DFT results

Calculations on KClO₃ (No. 156) with a fit to the RPA's screening (on r2SCAN's bands) yield an inverse screening length μ of 1.40 Å⁻¹.
With HSE, we obtain for Zn₂BeIn₄Te₉ (No. 5) a calculated energy band gap of 1.63 eV.
Calculations on AlTa₃N₆ (No. 206) with r²SCAN yield a ΔEf of -1.26 eV/atom.
With r2SCAN+rVV10, we obtain for AuInS2 (Iba2) a ΔEf of -0.42 eV/atom.
With r²SCAN, we obtain for Ca₃IrO₅ (No. 15) a calculated energy band gap of 0.23 eV.
With r²SCAN, we obtain for Sc₃Al₅O₁₂ (No. 230) an elastic shear modulus of 112 GPa and an elastic modulus of 282 GPa.
With r²SCAN, we obtain for Y₂BiSe (101̄0) (No. 194) a WF of 3.69 eV.
Calculations on Cd₂AuGaS₄ (No. 121) with HSE yield a calculated direct band gap of 1.43 eV.